Simulation summary

| Compound | Symmetry | Case | Theory | Remark | Result |
|---|---|---|---|---|---|
| hexagonal Nb5Pt3O | P6_3/mcm | r2SCAN-relaxed structure | LAK + Boltzmann transport with a constant relaxation time | the same calculation in r2SCAN missed its lab check on Hall coefficients for a constant mean free path; the mean Hall coefficient's sign depends on the scattering that is assumed; may not be converged; so anisotropic that a polycrystal's value can lie far from the mean | normal Hall coefficient at 295 K (low field along a, negative for n-type conduction) -2.09 ×10⁻¹⁰ m³/C; low-field ordinary Hall coefficient RH at 295 K for B ∥ c -1.36 ×10⁻¹⁰ m³/C; 295 K ordinary Hall coeff. (low field, avg. over directions, − for electrons, + for holes) -1.85 ×10⁻¹⁰ m³/C |
| tetragonal LaCu2Si2 | I4/mmm | r2SCAN-relaxed structure | HSE06 + Boltzmann transport with a constant relaxation time | the same calculation in r2SCAN missed its lab check on Hall coefficients for a constant mean free path | normal Hall coefficient at 295 K (low field along a, negative for n-type conduction) 3.30 ×10⁻¹⁰ m³/C; low-field ordinary Hall coefficient RH at 295 K for B ∥ c 0.991 ×10⁻¹⁰ m³/C; 295 K ordinary Hall coeff. (low field, avg. over directions, − for electrons, + for holes) 2.53 ×10⁻¹⁰ m³/C |
| antiperovskite Ca3TlN | - | r2SCAN-relaxed structure | PBEsol + Boltzmann transport with a constant mean free path | the same calculation in r2SCAN missed its lab check; the mean Hall coefficient's sign depends on the scattering that is assumed | ordinary Hall effect (OHE) coefficient at 295 K (weak field, negative for electrons) -0.384 ×10⁻¹⁰ m³/C |
| orthorhombic LaPd | Cmcm | after r2SCAN structural relaxation, unit cell with a < c < b | LAK + Boltzmann transport with a constant relaxation time | the same calculation in r2SCAN missed its lab check on Hall coefficients for a constant mean free path | normal Hall coefficient at 295 K (low field along a, negative for n-type conduction) -1.48 ×10⁻¹⁰ m³/C; ordinary RH (B ∥ b, B → 0, 295 K) 0.524 ×10⁻¹⁰ m³/C; low-field ordinary Hall coefficient RH at 295 K for B ∥ c -0.391 ×10⁻¹⁰ m³/C; 295 K ordinary Hall coeff. (low field, avg. over directions, − for electrons, + for holes) -0.450 ×10⁻¹⁰ m³/C |
| cubic CuBe2 | Fd-3m | r2SCAN-relaxed structure | LAK + Boltzmann transport with a constant relaxation time | the same calculation in r2SCAN missed its lab check on Hall coefficients for a constant mean free path; the mean Hall coefficient's sign depends on the scattering that is assumed | ordinary Hall effect (OHE) coefficient at 295 K (weak field, negative for electrons) -0.252 ×10⁻¹⁰ m³/C |
| hexagonal Hf3Cu4Ge2 | P-62m | r2SCAN-relaxed structure | r2SCAN + spin-orbit coupling + Boltzmann transport with a constant relaxation time | the same calculation in r2SCAN missed its lab check on Hall coefficients for a constant mean free path | normal Hall coefficient at 295 K (low field along a, negative for n-type conduction) -3.58 ×10⁻¹⁰ m³/C; low-field ordinary Hall coefficient RH at 295 K for B ∥ c 2.27 ×10⁻¹⁰ m³/C; 295 K ordinary Hall coeff. (low field, avg. over directions, − for electrons, + for holes) -1.63 ×10⁻¹⁰ m³/C |
| tetragonal ScCu2Si2 | I4/mmm | - | r2SCAN + Boltzmann transport with electron-phonon scattering | this method missed its lab check on Hall coefficients for a constant mean free path | normal Hall coefficient at 295 K (low field along a, negative for n-type conduction) 2.13 ×10⁻¹⁰ m³/C; low-field ordinary Hall coefficient RH at 295 K for B ∥ c 0.797 ×10⁻¹⁰ m³/C; 295 K ordinary Hall coeff. (low field, avg. over directions, − for electrons, + for holes) 1.68 ×10⁻¹⁰ m³/C; lattice-scattering-limited Hall mobility at 295 K based on averages over directions 17 cm²/Vs |
| B2 IrGa | - | - | RPBE + Boltzmann transport with electron-phonon scattering | the same calculation in r2SCAN missed its lab check on Hall coefficients for a constant mean free path | ordinary Hall effect (OHE) coefficient at 295 K (weak field, negative for electrons) 2.29 ×10⁻¹⁰ m³/C; μ_Hall (T = 295 K, e-ph scattering only) 18 cm²/Vs |
| α-V3S | - | r2SCAN-relaxed structure | r2SCAN + Boltzmann transport with a constant mean free path | this method missed its lab check; the bands' parts of the mean Hall coefficient nearly cancel, so unequal scattering could change even its sign | normal Hall coefficient at 295 K (low field along a, negative for n-type conduction) -1.05 ×10⁻¹⁰ m³/C; low-field ordinary Hall coefficient RH at 295 K for B ∥ c -2.31 ×10⁻¹⁰ m³/C; 295 K ordinary Hall coeff. (low field, avg. over directions, − for electrons, + for holes) -1.47 ×10⁻¹⁰ m³/C |
| orthorhombic Lu3Os | Pnma | after r2SCAN structural relaxation, unit cell with c < a < b | LAK + Boltzmann transport with a constant relaxation time | the same calculation in r2SCAN missed its lab check on Hall coefficients for a constant mean free path | normal Hall coefficient at 295 K (low field along a, negative for n-type conduction) -4.88 ×10⁻¹⁰ m³/C; ordinary RH (B ∥ b, B → 0, 295 K) -12.1 ×10⁻¹⁰ m³/C; low-field ordinary Hall coefficient RH at 295 K for B ∥ c -4.42 ×10⁻¹⁰ m³/C; 295 K ordinary Hall coeff. (low field, avg. over directions, − for electrons, + for holes) -7.14 ×10⁻¹⁰ m³/C |
| cubic Mg3Pt2Al | Fd-3m | r2SCAN-relaxed structure | r2SCAN + spin-orbit coupling + Boltzmann transport with a constant relaxation time | the same calculation in r2SCAN missed its lab check on Hall coefficients for a constant mean free path | ordinary Hall effect (OHE) coefficient at 295 K (weak field, negative for electrons) 1.03 ×10⁻¹⁰ m³/C |
| NiAs-type nickel bismuthide | - | r2SCAN-relaxed structure | HSE06 + Boltzmann transport with a constant mean free path | the same calculation in r2SCAN missed its lab check | normal Hall coefficient at 295 K (low field along a, negative for n-type conduction) -0.686 ×10⁻¹⁰ m³/C; low-field ordinary Hall coefficient RH at 295 K for B ∥ c -1.75 ×10⁻¹⁰ m³/C; 295 K ordinary Hall coeff. (low field, avg. over directions, − for electrons, + for holes) -1.04 ×10⁻¹⁰ m³/C |
| tetragonal V8N | P4_2/mnm | r2SCAN-relaxed structure | PBEsol + Boltzmann transport with a constant relaxation time | the same calculation in r2SCAN missed its lab check on Hall coefficients for a constant mean free path; so anisotropic that a polycrystal's value can lie far from the mean | normal Hall coefficient at 295 K (low field along a, negative for n-type conduction) 0.761 ×10⁻¹⁰ m³/C; low-field ordinary Hall coefficient RH at 295 K for B ∥ c 3.85 ×10⁻¹⁰ m³/C; 295 K ordinary Hall coeff. (low field, avg. over directions, − for electrons, + for holes) 1.79 ×10⁻¹⁰ m³/C |
| cubic LuPb3 | Pm-3m | - | r2SCAN + Boltzmann transport with electron-phonon scattering | this method missed its lab check on Hall coefficients for a constant mean free path; the phonons aren't converged | ordinary Hall effect (OHE) coefficient at 295 K (weak field, negative for electrons) 0.687 ×10⁻¹⁰ m³/C; μ_Hall (T = 295 K, e-ph scattering only) 2.2 cm²/Vs |
| A15 Nb3Ga | - | r2SCAN-relaxed structure | HSE06 + Boltzmann transport with a constant relaxation time | the same calculation in r2SCAN missed its lab check on Hall coefficients for a constant mean free path; the lattice has imaginary phonons at 295 K in one or more functionals; the mean Hall coefficient's sign depends on the scattering that is assumed | ordinary Hall effect (OHE) coefficient at 295 K (weak field, negative for electrons) 0.767 ×10⁻¹⁰ m³/C |
| tetragonal LaMgSi2 | I4_1/amd | r2SCAN-relaxed structure | r2SCAN + spin-orbit coupling + Boltzmann transport with a constant relaxation time | the same calculation in r2SCAN missed its lab check on Hall coefficients for a constant mean free path; so anisotropic that a polycrystal's value can lie far from the mean | normal Hall coefficient at 295 K (low field along a, negative for n-type conduction) -3.46 ×10⁻¹⁰ m³/C; low-field ordinary Hall coefficient RH at 295 K for B ∥ c -4.44 ×10⁻¹⁰ m³/C; 295 K ordinary Hall coeff. (low field, avg. over directions, − for electrons, + for holes) -3.79 ×10⁻¹⁰ m³/C |